Compound  Symmetry  System  Theory  Remark  Result
Sr2Ca2Zn2BiAs3  Cm  -  PET-OMat-S (machine-learned potential)  -  bulk modulus 40 GPa
Ga5N4As  Imm2  -  r2SCAN  -  volume 13.2 Å³/atom
CdSnO3  P21/m  -2.25% strain along the [010] axis, no transverse cell relaxation  MACE-MPA-0 (machine-learned potential)  -  ΔE vs. the undeformed cell 4.515 meV/atom; uniaxial stress σ (positive in tension) -4.236 GPa
La4PAsSb2  P2/m  ε_[001] = -0.5%, uniaxial  r2SCAN  without LO-TO splitting  ω_max(Γ) 205 1/cm
Y2TiInN  P4/mmm  keeping the Y2HfInN lattice  TM  -  net magnetic moment μ 0.24 μB/atom
K2AgRhH6  P-3m1  -  HSE06  -  calculated Eg 3.24 eV
GeHfO3  R3m  -  r2SCAN  -  elastic modulus C13 88.29 GPa; elastic modulus C33 133.7 GPa; elastic modulus C44 45.13 GPa; VRH Poisson's ratio 0.332; longitudinal sound speed in the polycrystalline material 5.307 km/s; transverse acoustic velocity vT in polycrystalline form 2.662 km/s
HgBe3STe3  Amm2  -  HSE06  -  calculated Eg 1.53 eV
KInTe2  I4/mcm  -  HSE06  -  calculated smallest direct gap 1.975 eV
VNi2Ag  P4/mmm  -  PBEsol  -  bulk modulus 184 GPa
Ga3AlAsSb3  Pmm2  -1.2% biaxial strain in the (100) plane  r2SCAN  -  ΔE vs. the undeformed cell 3.173 meV/atom; average in-plane stress (σxx + σyy)/2 (tensile > 0) -1.572 GPa
ordered Mg0.5Hg0.5Te  Pmn21  -  LDA  -  volume 30.0 Å³/atom